Computed values

rev-vdW-DF2 with HSE06 band edges gives W on Si's site in GeSi3 (P-4m2) (an ordered alloy, on the 1c site with 4 Si neighbours at a mean 2.36 Å, with the pure elements as reservoirs) (remark: not checked against measurements) a formation energy with the Fermi level at midgap of 3.65 eV and a thermodynamically stable charge state at EF = E_VBM + Eg/2 of 0.00 e.

hybrid DFT (HSE06) predicts that the Wᵢ defect in c-BAs (Δμi = 0 for all elements, relative to the elemental phases) (remark: a lower state may be missing; a hybrid suits this metal reservoir poorly; not checked against measurements) has a formation energy with the Fermi level at midgap of 6.40 eV, a thermodynamically stable charge state at EF = E_VBM + Eg/2 of 0.00 e, a formation energy at the VBM for charge state +2 of 5.63 eV, a formation energy at the VBM for charge state +1 of 5.73 eV and a formation energy at the VBM for charge state 0 of 6.40 eV.

rev-vdW-DF2 with HSE06 band edges predicts that the Sn_In defect in ZB InAs (Δμi = 0 for all elements, relative to the elemental phases) (remark: not checked against measurements) has a formation energy with the Fermi level at midgap of 0.03 eV and a thermodynamically stable charge state at EF = E_VBM + Eg/2 of 1 e.

r2SCAN with HSE06 band edges gives the Sc_In defect in bixbyite In₂O₃ (Ia3̄) (24d Wyckoff site, 6-fold oxygen coordination, average distance 2.19 Å, chemical potentials equal to those of the pure elements) (remark: not checked against measurements) a formation energy with the Fermi level at midgap of -4.79 eV and a thermodynamically stable charge state at EF = E_VBM + Eg/2 of 0.00 e.

hybrid DFT (HSE06) predicts that the Mn_Ta defect in B-Ta₂O₅ (C2/c) (Δμi = 0 for all elements, relative to the elemental phases) (remark: a hybrid suits this metal reservoir poorly; not checked against measurements) has a formation energy with the Fermi level at midgap of 5.63 eV, a thermodynamically stable charge state at EF = E_VBM + Eg/2 of -1 e, a formation energy at the VBM for charge state +2 of 5.47 eV, a formation energy at the VBM for charge state +1 of 5.95 eV, a formation energy at the VBM for charge state 0 of 6.82 eV and a formation energy at the VBM for charge state -1 of 8.01 eV.

hybrid DFT (HSE06) predicts that Er on Hf's site in HfO2 (Pca21) (with the pure elements as reservoirs) (remark: a hybrid suits this metal reservoir poorly; the guest's 4f shell is frozen; not checked against measurements) has a formation energy with the Fermi level at midgap of 0.72 eV, a thermodynamically stable charge state at EF = E_VBM + Eg/2 of -1 e, a formation energy at the VBM for charge state +1 of 2.27 eV and a formation energy at the VBM for charge state -1 of 3.76 eV.

r2SCAN with HSE06 band edges gives interstitial Pd in alpha-quartz SiO2 (P3221) (with the pure elements as reservoirs) (remark: a lower state may be missing; not checked against measurements) a formation energy with the Fermi level at midgap of 3.55 eV and a thermodynamically stable charge state at EF = E_VBM + Eg/2 of 1 e.

rev-vdW-DF2 with HSE06 band edges gives the Feᵢ defect in tetragonal SnO (Δμi = 0 for all elements, relative to the elemental phases) (remark: an unsure finite-size correction; a lower state may be missing; not checked against measurements) a formation energy with the Fermi level at midgap of 3.18 eV and a thermodynamically stable charge state at EF = E_VBM + Eg/2 of 1 e.

hybrid DFT (HSE06) gives the Pᵢ defect in hexagonal MoTe₂ (Δμi = 0 for all elements, relative to the elemental phases) (remark: a lower state may be missing; not checked against measurements) a formation energy with the Fermi level at midgap of 0.79 eV, a thermodynamically stable charge state at EF = E_VBM + Eg/2 of 1 e and a formation energy at the VBM for charge state +1 of 0.19 eV.

r2SCAN+rVV10 with HSE06 band edges gives the Cuᵢ defect in cubic ordered In₀.₇₅Al₀.₂₅As (P4̄3m) (ordered compound, μi set to the pure elements) (remark: a lower state may be missing; not checked against measurements) a formation energy with the Fermi level at midgap of 0.96 eV and a thermodynamically stable charge state at EF = E_VBM + Eg/2 of 1 e.

r2SCAN with HSE06 band edges predicts that the Fᵢ defect in zinc-blende GaP (Δμi = 0 for all elements, relative to the elemental phases) (remark: a lower state may be missing; not checked against measurements) has a formation energy with the Fermi level at midgap of -2.01 eV and a thermodynamically stable charge state at EF = E_VBM + Eg/2 of -1 e.

hybrid DFT (HSE06) predicts that the Auᵢ defect in wurtzite GaN (Δμi = 0 for all elements, relative to the elemental phases) (remark: a lower state may be missing; not checked against measurements) has a formation energy with the Fermi level at midgap of 7.09 eV, a thermodynamically stable charge state at EF = E_VBM + Eg/2 of 1 e, a formation energy at the VBM for charge state +1 of 5.48 eV and a formation energy at the VBM for charge state 0 of 8.66 eV.